| Formula | Space group | System | Theory | Remark | CBM depth below vacuum [eV] |
|---|---|---|---|---|---|
| SnSe2 | - | neutral Sn-on-Se antisite in a sheet, under +0.5% of biaxial strain in its plane, 36-atom cell | PBE | doubtful | 5.19 |
| trigonal Sr₂PH | P3m1 | (112̄0)-oriented surface, 4.4 Å film | PBEsol | - | 1.78 |
| zincblende MgSe | - | (1 1 0)-oriented surface, 8.4 Å film | HSE06@PBE | - | 3.22 |
| monoclinic ordered Ga₀.₆Al₀.₄As | Cm | (0 1 0)-oriented surface, 8.1 Å film | PBEsol | - | 4.17 |
| rutile GeO₂ | - | (1 0 0)-oriented surface, 6.6 Å film | LDA | - | 6.37 |
| cubic Cs₂HfCl₆ | Fm3̄m | (1 1 0)-oriented surface, 10.9 Å film | PBE | - | 3.04 |
| HfZrP2Cl2 | Pm | sheet, 2 layers | LDA | doubtful | 5.50 |
| trigonal ordered Cd₀.₅Hg₀.₅Te | P3m1 | (112̄0)-oriented surface, 6.9 Å film | r²SCAN | - | 3.80 |
| monoclinic ordered In₀.₇₅Ga₀.₂₅Te | Pm | two-dimensional (2D) nanosheet, 1 layer | LDA | doubtful | 4.14 |
| orthorhombic ordered Si₀.₅Ge₀.₅ | Pnma | (1 0 0)-oriented surface, 13.1 Å film, hydrogen-capped | r²SCAN | - | 3.72 |
| CdZnTe2 | R3m | (11-20) surface, 9.0 Å film | PBE0@PBE | - | 3.20 |
| trigonal MoSeTe | P3m1 | two-dimensional (2D) nanosheet, 3 layers | LDA | doubtful | 4.67 |